Computed values

TiNbGe₂ (space group Cmmm), at p = 2.5 GPa; PBE; density of states within about 0.2 eV of the Fermi energy: 0.545 states/eV per atom; Fermi-surface average of v_F: 4.121 10⁵ m/s
HfC (space group Fm-3m), on the lattice of TaC; r2SCAN; density of states within about 0.2 eV of the Fermi energy: 0.128 states/eV per atom
Cu3AsSe4 (space group I-42m); PW91; density of states within about 0.2 eV of the Fermi energy: 0.337 states/eV per atom
TiPdSi₂ (space group Pmn2₁); PBEsol; density of states within about 0.2 eV of the Fermi energy: 0.435 states/eV per atom
PCoO3 (space group P4mm), at 5 GPa; LDA+U; density of states within about 0.2 eV of the Fermi energy: 0.064 states/eV per atom
FeNiB2 (space group Amm2); AM05; density of states within about 0.2 eV of the Fermi energy: 0.488 states/eV per atom; Fermi-surface average of v_F: 2.751 10⁵ m/s; degree of spin polarisation around E_F: 1.84 %; maximum local spin moment: 0.830 μB
Co₂ZrSi₂ (space group I4/mmm), (110) in-plane biaxial strain of -2%; r2SCAN; density of states within about 0.2 eV of the Fermi energy: 0.447 states/eV per atom; total energy per atom referenced to zero strain: 15.21 meV/atom; average in-plane stress (σ_xx + σ_yy)/2 (tensile > 0): -9.425 GPa
Te (tellurium) (space group Pm-3m), -1% [110] uniaxial strain; r2SCAN; density of states within about 0.2 eV of the Fermi energy: 0.560 states/eV per atom; Fermi-surface average of v_F: 15.68 10⁵ m/s; total energy per atom referenced to zero strain: 0.192 meV/atom; stress along the uniaxial loading direction (positive for tension): -0.199 GPa